DFT results

Crystal  Symmetry  Functional  Remark  Result  experiment
marcasite ferrous disulfide  -  HSE  -  lattice thermal conductivity along a at 300 K by the Boltzmann equation in HSE06 67.59 W/(m K); lattice thermal conductivity along b at 300 K by the Boltzmann equation in HSE06 72.53 W/(m K); lattice thermal conductivity along c at 300 K by the Boltzmann equation in HSE06 91.92 W/(m K); free path beyond which half of the heat is carried at 300 K by the Boltzmann equation in HSE06 78.8 nm; mean lattice thermal conductivity with one isotope of each element at 300 K by the Boltzmann equation in HSE06 85.44 W/(m K); share of the heat-carrying phonons' scattering that is by four-phonon collisions at 300 K by the Boltzmann equation in HSE06 3.8 %  FeS2 (pyrite, Pa-3): thermal conductivity 37.9 W/(m K) (273 K)
BN  P63/mmc  HSE06+D3  -  lattice thermal conductivity along a at 300 K by the Boltzmann equation in HSE06 301.19 W/(m K); lattice thermal conductivity along b at 300 K by the Boltzmann equation in HSE06 301.19 W/(m K); lattice thermal conductivity along c at 300 K by the Boltzmann equation in HSE06 4.84 W/(m K); share of the heat-carrying phonons' scattering that is by four-phonon collisions at 300 K by the Boltzmann equation in HSE06 8.2 %; lattice thermal conductivity in its best direction at 300 K by the Boltzmann equation in HSE06 301.19 W/(m K); free path beyond which half of the heat is carried at 300 K by the Boltzmann equation in HSE06 81.3 nm  BN (hexagonal, P63/mmc): thermal conductivity 400 W/(m K) (in the basal plane), thermal conductivity 1.7 W/(m K) (polycrystal, along c, 298 K, pyrolytic BN, textured)
stannite HgCu₂GeS₄  -  HSE  -  lattice thermal conductivity along a at 300 K by the Boltzmann equation in HSE06 2.37 W/(m K); lattice thermal conductivity along b at 300 K by the Boltzmann equation in HSE06 2.37 W/(m K); lattice thermal conductivity along c at 300 K by the Boltzmann equation in HSE06 1.50 W/(m K); free path beyond which half of the heat is carried at 300 K by the Boltzmann equation in HSE06 84.9 nm; mean lattice thermal conductivity with one isotope of each element at 300 K by the Boltzmann equation in HSE06 2.10 W/(m K); share of the heat-carrying phonons' scattering that is by four-phonon collisions at 300 K by the Boltzmann equation in HSE06 28.0 %  -
LiVRuSi  P4/nmm  HSE  without scattering by electrons  lattice thermal conductivity along a at 300 K by the Boltzmann equation in HSE06 21.80 W/(m K); lattice thermal conductivity along b at 300 K by the Boltzmann equation in HSE06 21.80 W/(m K); lattice thermal conductivity along c at 300 K by the Boltzmann equation in HSE06 4.46 W/(m K); mean lattice thermal conductivity with one isotope of each element at 300 K by the Boltzmann equation in HSE06 17.29 W/(m K); lattice thermal conductivity in its best direction at 300 K by the Boltzmann equation in HSE06 21.80 W/(m K)  -
AlGaF₆  #155  HSE  -  lattice thermal conductivity along a at 300 K by the Boltzmann equation in HSE06 6.11 W/(m K); lattice thermal conductivity along b at 300 K by the Boltzmann equation in HSE06 6.11 W/(m K); lattice thermal conductivity along c at 300 K by the Boltzmann equation in HSE06 7.20 W/(m K); free path beyond which half of the heat is carried at 300 K by the Boltzmann equation in HSE06 13.6 nm; mean lattice thermal conductivity with one isotope of each element at 300 K by the Boltzmann equation in HSE06 6.48 W/(m K); share of the heat-carrying phonons' scattering that is by four-phonon collisions at 300 K by the Boltzmann equation in HSE06 8.6 %  -
Hf₄PbSr₃Ge₄O₂₀  #5  HSE  -  lattice thermal conductivity along a at 300 K by the Boltzmann equation in HSE06 1.49 W/(m K); lattice thermal conductivity along b at 300 K by the Boltzmann equation in HSE06 1.49 W/(m K); lattice thermal conductivity along c at 300 K by the Boltzmann equation in HSE06 1.53 W/(m K); free path beyond which half of the heat is carried at 300 K by the Boltzmann equation in HSE06 4.8 nm; mean lattice thermal conductivity with one isotope of each element at 300 K by the Boltzmann equation in HSE06 1.55 W/(m K); share of the heat-carrying phonons' scattering that is by four-phonon collisions at 300 K by the Boltzmann equation in HSE06 14.3 %  -
PtSiS  #61  HSE  -  lattice thermal conductivity along a at 300 K by the Boltzmann equation in HSE06 35.18 W/(m K); lattice thermal conductivity along b at 300 K by the Boltzmann equation in HSE06 33.29 W/(m K); lattice thermal conductivity along c at 300 K by the Boltzmann equation in HSE06 22.98 W/(m K); free path beyond which half of the heat is carried at 300 K by the Boltzmann equation in HSE06 217.4 nm; mean lattice thermal conductivity with one isotope of each element at 300 K by the Boltzmann equation in HSE06 31.20 W/(m K); share of the heat-carrying phonons' scattering that is by four-phonon collisions at 300 K by the Boltzmann equation in HSE06 3.1 %  -